DFT results

compound	case	method	remark	initial-state O 1s binding-energy shift (relative to its element's mean in the defect-free film) [eV]	initial-state O 1s binding-energy shift (relative to the same atom without the defect) [eV]
amorphous InGaZnO4 of low density (4.75 g/cm³)	O atom (bonded to 3 In and 1 Ga; 2.87 Å from the defect) at interstitial H (charge +1; as a hydroxyl; nearest metals Zn at 2.5 Å, In at 2.6 Å, Zn at 2.6 Å, In at 2.8 Å and In at 3.0 Å)	DFT (r2SCAN)	not checked against measurements; a learned potential made the glass; without the cell's charged background, about 0.2 eV higher per unit of positive charge; with the core hole its sign may differ	0.14	0.15